Calculated properties

[r²SCAN] thortveitite-type Mn2P2O7 [No. 12]: mean distance d_avg of the 6 nearest atoms from the Mn site = 2.195 Å